DFT results

orthorhombic Cs₂P₃(111) on cubic GaSb(100) by r2SCAN+rVV10 with HSE06 band edges -> valence band offset (Cs₂P₃ relative to GaSb) 0.09 eV, conduction band offset (Cs₂P₃ relative to GaSb) 0.86 eV
GaAs/In0.125Al0.625Ga0.25As0.375P0.625 on AlAs0.6875P0.3125(001) by HSE06 with spin–orbit coupling -> conduction band offset (In₀.₁₂₅Al₀.₆₂₅Ga₀.₂₅As₀.₃₇₅P₀.₆₂₅ relative to GaAs) 0.008 eV, valence band offset (GaAs relative to In₀.₁₂₅Al₀.₆₂₅Ga₀.₂₅As₀.₃₇₅P₀.₆₂₅) 0.661 eV, computed Eg(GaAs) 1.357 eV, computed Eg(In₀.₁₂₅Al₀.₆₂₅Ga₀.₂₅As₀.₃₇₅P₀.₆₂₅) 2.026 eV